Calculated properties

Q: What does DFT (r2SCAN) give for MgZnO2 (Pmc2₁) with 3.12% Nb on the Mg site, 6.6×10²⁰ Nb atoms/cm³ (ordered-alloy model, periodic arrangement of neutral dopant atoms, cell size and shape as in the undoped r2SCAN bulk) (remark: not checked against measurements)?
A: The Δ(EF − E_CBM) on switching on spin-orbit coupling for the pristine host in the rigid-band approximation (RBA) at the same n-type carrier density is 0.000 eV.

Q: What does DFT (r2SCAN) give for Pt substituting for Si, plus added H, near the SiO2/Si(001) interface in structural model 3 (at a depth of 3.4 Å in the Si from interface 1) (remark: one site in one model; not checked against measurements)?
A: The H binding energy at fixed charge state q = +1 (free-atom reference, positive = bound) is 2.53 eV, the H binding energy at fixed charge state q = -1 (free-atom reference, positive = bound) is 2.63 eV, the H binding energy at fixed charge state q = -2 (free-atom reference, positive = bound) is 2.66 eV, the binding energy relative to an isolated H atom with the Fermi level at the Si valence band maximum (positive = bound) is 2.35 eV, the binding energy referenced to a single H atom in vacuum (Fermi level midway between the Si VBM and CBM, positive for exothermic binding) is 2.39 eV and the binding energy Eb with respect to a free H atom (EF at the Si CBM, Eb > 0 if bound) is 2.63 eV.

Task: estimate the r2SCAN+rVV10 result for a neutral Y atom on In's site in 2×2 In adatom structure of clean InN(0001) (surface supercell of 1.30 nm²).
Answer: mean length of the Y atom's bonds to the host (in an adatom's place) 2.68 Å, mean length of the Y atom's bonds to the host (in the top atomic layer (a site that bears an adatom)) 2.48 Å, average Y bond length to host neighbours at a threefold surface-layer site 2.22 angstrom and average yttrium–host bond length (yttrium in the third atomic layer) 2.22 angstrom

Task: estimate the DFT (r2SCAN) result for an In atom (neighbours O at 2.07, 2.12, 2.12, 2.18 and 2.18 Å; nearest metal Zn at 2.91 Å; 4.66 Å from the defect) at an O vacancy with one H 3.4 Å away (charge 0; as H on metal; the missing O was bonded to 1 Ga and 3 Zn; the metals nearest to the vacant site are Zn at 1.8 Å, Ga at 1.8 Å, Zn at 2.9 Å, Zn at 3.4 Å and Zn at 3.4 Å) in amorphous In-Ga-Zn oxide (In:Ga:Zn = 1:1:2) (remark: not checked against measurements; a learned potential made the glass; this method's Ga and In couplings were 30 to 70% too small in two measured radicals; the isotropic part lacks core polarization; this form is never the stable one in HSE06).
Answer: a_iso(¹¹⁵In) 49.8 MHz, smallest-magnitude eigenvalue of the In-115 hyperfine matrix 47.1 MHz, second-strongest principal hyperfine coupling to the indium-115 nucleus 47.8 MHz and principal value of A(¹¹⁵In) with the largest magnitude 54.6 MHz

Task: estimate the RPBE//r2SCAN+rVV10 result for the reaction Si(SiH3)4(g) → Si(SiH3)3* + SiH3* (dissociative adsorption; the two halves go to facing atoms of two dimer rows) at whichever two nearby dimer atoms give the lowest path (bare Si and bare Si) on clean Si(001)-(2×1) surface (surface supercell of 2.36 nm²) (remark: r2SCAN+rVV10 missed its lab check on barriers; a barrierless path may exist; a lower path may exist; a spin crossing wasn't calculated; other bonds change too; the saddle covers only part of the step; the saddle may be that of another motion).
Answer: barrier height referenced to the adsorbed state 0.23 eV, apparent barrier referenced to separated reactants 0.39 eV, reverse barrier 3.02 eV and overall kinetic barrier (largest cumulative energy climb between any state and a later one) 0.39 eV

Q: What does LAK on r2SCAN geometries give for an O atom (bonded to 2 Ga and 1 Zn; 3.19 Å from the defect) at interstitial H (charge +1; as a hydroxyl; nearest metals Ga at 2.3 Å, Ga at 2.5 Å, Ga at 2.5 Å, Ga at 2.7 Å and Zn at 2.8 Å) in amorphous gallium-zinc oxide (2:1 Ga:Zn) (remark: such values missed their lab check; a learned potential made the glass; includes a lasting rearrangement of the glass)?
A: The NQCC C_Q for ¹⁷O is 3.77 MHz.

Task: estimate the r2SCAN on r2SCAN+rVV10 geometries result for a Ta atom (in C8H24N4Ta; bonded to 4 N, and to 2 O of the surface) of the adsorbed product of the step Ta(NMe2)5 → Ta(NMe2)4* + NMe2* on clean m-HfO2(-111) (0.76 nm⁻² coverage) (remark: the product may have lower forms).
Answer: Bader charge on Ta in the ground state 2.70 e

Task: estimate the harmonic transition-state theory on optB88-vdW//rev-vdW-DF2 result for the reaction Ir(CH2CHCHCH2)(Cp)* → Ir(CH2CHCCH2)(Cp)* + H* on Ir(111) precovered with 7.4 O per nm² (1.61 nm² cell) (remark: the same calculation in rev-vdW-DF2 missed its lab check on clean surfaces' barriers; may be too fast, as any rise to the separated fragments isn't counted).
Answer: decadic logarithm of the forward rate coefficient in s⁻¹ at 200 °C 8.8, decadic logarithm of the forward rate coefficient in s⁻¹ at 300 °C 9.7 and decadic logarithm of the forward rate coefficient in s⁻¹ at 400 °C 10.3

Task: estimate the r2SCAN on r2SCAN+rVV10 geometries result for a C atom (bonded to 2 H, N and C; C-N 1.46 Å, C-C 1.53 Å; one of 2 alike) of intact adsorbed Hf(NEt2)4 on bare (110)-oriented molybdenum surface (0.65 nm⁻² coverage) (remark: the hole is probably overscreened in this small cell; a charge-transfer final state, so the main line may lie higher).
Answer: C Bader charge (core-hole state, incl. hole charge) -0.71 e and adsorbate Bader electron gain in the core-hole state (overstates charge transfer) 0.63

Task: estimate the rev-vdW-DF2//r2SCAN+rVV10 result for the ligand transfer F* + Htfac → tfac* + HF (tfac = trifluoroacetylacetonate), which hands tfac to a top Li atom (originally bonded to 5 F) on LiF(100) (1.18 nm² cell) (remark: r2SCAN+rVV10 missed its lab check on barriers; a higher saddle may lie on the way; a lower path may exist; the barrier may be largely the molecule's release from another site; the saddle may be that of another motion).
Answer: E(TS) − E(adsorbed state) 1.85 eV, energy of the TS referenced to the separated reactants 1.34 eV and reverse barrier height referenced to the adsorbed products 0.17 eV

Q: What does DFT (r2SCAN) give for Ru solute at the Σ = 27 (115)[1-10] symmetrical tilt boundary in face-centred cubic Cu (dopant on Cu site, 1.0 dopant atoms/nm²) (remark: may depend on the cell's size)?
A: The shortest Ru-Cu contact is 2.55 angstrom, the QTAIM (Bader) atomic charge of the Ru solute is -0.21 e and the GB expansion along the plane normal, referenced to the clean GB is 0.00 angstrom.

Q: What does PBEsol ΔSCF on HSE06 geometries give for a Si atom (bonded to 3 O at 1.62 to 1.67 Å and 1 Si at 2.42 Å; 1.3 Å from the defect's centre; 1.1 Å into the amorphous SiO2 from the SiO2/Hf0.5Zr0.5O2 interface nearest the channel's lower face) at an O vacancy (charge 0; 2.3 Å into the amorphous SiO2 from the SiO2/Hf0.5Zr0.5O2 interface nearest the channel's lower face) in a stack of Hf0.5Zr0.5O2/SiO2 on Si(001) (remark: atoms' shifts narrowly missed their lab check; one small model of the interface; includes a wider rearrangement of the stack; the frozen core made Si's shifts 12% too large in test molecules)?
A: The EB(Si 2p, with defect) − EB(Si 2p, same atom without defect) is -1.01 eV, the initial-state term of ΔEB(Si 2p) relative to the same atom in the defect-free model is -0.64 eV and the final-state term of ΔEB(Si 2p) relative to the same atom in the defect-free model is -0.37 eV.